According to transition-state theory on rev-vdW-DF2//r2SCAN+rVV10, the reaction Mo(PhEt)2 → C16H19Mo* + H* (by C-H scission; Mo(PhEt)2 = bis(ethylbenzene)molybdenum) at a full inhibitor layer of acetic acid (bound by AcOH → C2H3O* + O* + ½ H2; 3.9 per nm²) on clean molybdenum (110) surface (in-plane cell area 1.54 nm², pressure of the gas 10 Pa) (remark: not checked against measurements; with estimated vibrations) has a log10 of the reverse rate constant in s⁻¹ (250 °C) of 7.0 and a log10 of the reaction probability per collision (250 °C) of -20.5.